Calculated properties

Ag3ClBr2 (space group P-3m1) / r2SCAN / isotropic shear modulus μ (Hill approximation): 9.56 GPa / polycrystalline Young's modulus (Hill): 26.85 GPa / elastic tensor component C11: 59.54 GPa / elastic tensor component C12: 40.10 GPa / elastic tensor component C13: 42.11 GPa
NbRh3 (space group Pm-3m) / MACE-MPA-0 (machine-learned potential) / isotropic shear modulus μ (Hill approximation): 136.8 GPa / polycrystalline Young's modulus (Hill): 350.1 GPa / elastic tensor component C11: 411.8 GPa / elastic tensor component C12: 191.4 GPa / elastic tensor component C44: 158.1 GPa / Hill-averaged Poisson ratio: 0.280